- Ag2BiGaS4 (I-4): EV93 average electronic part of the relative permittivity 6.838, direction-averaged n(0) 2.615